WNiRu [P21/m] | r2SCAN | mean atomic volume: 13.2 Å3/atom
MgCoC [P3] | r2SCAN | computed band gap: 0.00 eV
ScAgS₂ [#156] | r2SCAN | mean atomic volume: 20.9 Å3/atom
Pt₇Pd₆CoFe₄ [#38] | r2SCAN with spin-orbit coupling in second variation | r2SCAN m_orb at the site with the largest local moment: 0.059 Bohr magnetons
Sb₂SiTe₄ [#166] | HSE06 with spin-orbit coupling | Rashba-like share of the spin pattern at the bottom of the conduction band (HSE06 hybrid functional): 0.00 % | valley splitting at the valence band maximum (HSE06): 0.000 meV | E_g^dir − E_g (HSE06+SOC): 0.00 eV
GaMn₄V₃ [#229] | PBEsol | shear modulus: 121 GPa | E-modulus: 309 GPa
emplectite (CuBiS₂) | r2SCANh | computed minimum direct band gap: 1.50 eV | D_calc: 6.36 g/cc | E_compound − E_competing phases: -9 meV per atom [experiment: band gap 1.65 eV, density 6.38 g/cm³ (emplectite, 298 K, specific gravity)]
Mn2SiN3 [Cmc21] | r2SCAN | shear modulus: 63 GPa | E-modulus: 168 GPa
WRuCoTe₆ [#2] | r2SCAN+rVV10 | ΔH_f: -0.17 eV/atom
Be₂Cu₃O₅ [#47] | a test of r2SCAN+U's magnetic order (no splitting calculated) (remark: not an altermagnet) | HSE06-calculated average altermagnetic (AM) splitting of opposite-spin bands: 0.000 eV
ordered Cd₀.₂Zn₀.₈O [#82] | r2SCAN | ΔH_f: -1.53 eV/atom
Sc₄C₂SBrCl [#186] | r2SCAN | D_calc: 3.54 g/cc | E_compound − E_competing phases: 7 meV per atom | E_coh per atom: 5.71 eV/atom